Computed values

r²SCAN gives Cl_O in a-InGaZnO4 (cooling rate 3 K/ps) (charge -1, as a chloride ion, with two electrons trapped near it, with Cl bonded to In at 2.47 Å, Ga at 2.57 Å) (remark: a learned potential made the glass; the ion has left its site, so it's more like an interstitial near a neutral vacancy; in a larger cell the conduction band may take its electrons) a highest harmonic vibrational frequency of the defect atoms (host fixed) of 284 cm-1 and an AIM charge q(Cl) of that atom of -0.67 e.